1. CsAgSiAs2 [Cmme]: r2SCAN+rVV10 energy above hull 8 meV/atom, cohesive energy 3.33 eV/atom, density 4.87 g/cm³
2. TaPtS5 [Cmcm]: r2SCAN+rVV10 elastic constant (C44) 5.7 GPa, elastic constant (C55) 32.1 GPa, elastic constant (C66) 6.2 GPa
3. tetragonal CaIrZr [P4/nmm, #129]: r2SCAN computed band gap with spin-orbit coupling 0.00 eV
4. orthorhombic AuBa<sub>2</sub>In<sub>5</sub> [Cmcm, #63]: r2SCAN permittivity at 633 nm (ε1) -3.5, permittivity at 633 nm (ε2) 22